{"compound": "hexagonal HLuTe", "space_group": "P6̄m2", "system": "(112̄0) facet, t_film = 5.8 Å", "method": "HISS", "remark": "doubtful: it includes the strain energy of another functional's geometry", "surface energy [J/m2]": 0.86}